First-principles data

According to r2SCAN+rVV10, a loss peak (mostly the O-H stretch of hydrogen-bonded OH bonded to three Al) in the infrared difference spectrum (after less before, reacting groups only, field normal to the surface, 20 cm-1 line width) of the step O-H* + HfCl4 → O-HfCl3* + HCl on amorphous Al₂O₃ surface carrying 7.2 × 10¹⁴ OH/cm² (1.1 nm² surface cell) (remark: not checked against measurements; one small patch, and a learned potential made the glass; other bonds also changed, which the equation doesn't show; the product may have lower forms) has a decrease in IR intensity per cell (single-line equivalent, matched by peak height) of 4.1 km/mol.

According to r2SCAN+rVV10, a loss peak (mostly the O-H stretch of weakly hydrogen-bonded OH bonded to Si; the lower in wavenumber of 2 such) in the infrared difference spectrum (after less before, reacting groups only, field normal to the surface, 20 cm-1 line width) of the step O-H* + SiMe3Cl → O-SiMe2Cl* + CH4 on alpha-cristobalite SiO₂ (101) surface carrying 4.9 × 10¹⁴ single silanols/cm² (1.6 nm² surface cell) (remark: not checked against measurements; the product may have lower forms) has a decrease in IR intensity per cell (single-line equivalent, matched by peak height) of 24 km/mol.

According to r2SCAN+rVV10, a loss peak (mostly the C-H stretch of CH2 bonded to C and N) in the infrared difference spectrum (after less before, reacting groups only, field normal to the surface, 20 cm-1 line width) of the step N-Hf(NH2)(NEtMe)2* + NH3 → N-Hf(NH2)2(NEtMe)* + HNEtMe (earlier: Hf(NEtMe)4 binds at N-H and loses NEtMe as HNEtMe, then NH3 replaces the grafted group's NEtMe with NH2, releasing HNEtMe) on β-Si3N4(0001) with 6.0 NH2 and 6.0 NH per nm² (1.5 nm² cell) (remark: not checked against measurements; the product may have lower forms) has a decrease in IR intensity per cell (single-line equivalent, matched by peak height) of 9.6 km/mol.

According to r2SCAN+rVV10, a loss peak (mostly the symmetric Si-H stretch of SiH2 bonded to two Ge) in the infrared difference spectrum (after less before, reacting groups only, field normal to the surface, 20 cm-1 line width) of the step SiH2* → Si* + H2(g) (bridging the two atoms of one dimer (Ge and Ge)) on 1 ML Ge/Si(001)-2×1, otherwise H-covered (2.4 nm² surface cell) (remark: not checked against measurements; the product may have lower forms) has a decrease in IR intensity per cell (single-line equivalent, matched by peak height) of 39 km/mol.

At the r2SCAN+rVV10 level, a loss peak (mostly the O-H stretch of OH bonded to three Ti) in the infrared difference spectrum (after less before, reacting groups only, field normal to the surface, 20 cm-1 line width) of the step O-H* + SiMe3(NMe2) → O-SiMe3* + HNMe2 on TiN(111) surface with a complete O layer in place of the next N layer and H on a third of the O atoms (0.9 nm² surface cell) (remark: not checked against measurements; an idealized termination; the product may have lower forms) shows a decrease in IR intensity per cell (single-line equivalent, matched by peak height) of 44 km/mol.

According to r2SCAN+rVV10, a loss peak (mostly the antisymmetric C-H stretch of CH3 bonded to Si) in the infrared difference spectrum (after less before, reacting groups only, field normal to the surface, 20 cm-1 line width) of the step SiMe3* → SiMe2* + Me* (earlier: SiMe3(NMe2) dissociates at its bond to NMe2) on clean Ir(111) (1.0 nm² surface cell) (remark: not checked against measurements; the product may have lower forms) has a decrease in IR intensity per cell (single-line equivalent, matched by peak height) of 11 km/mol.